GdGa3O6 [C2/m] by SevenNet-0 (machine-learned potential) (remark: doubtful: the cell and its end members may not have kept one structure) -> energy relative to the composition-weighted average of Ga2O3 and Gd2O3 in their C2/m forms 43.50 meV per atom
GdGaO3 [C2/m] by SevenNet-0 (machine-learned potential) (remark: doubtful: the cell and its end members may not have kept one structure) -> energy relative to the composition-weighted average of Ga2O3 and Gd2O3 in their C2/m forms 110.8 meV per atom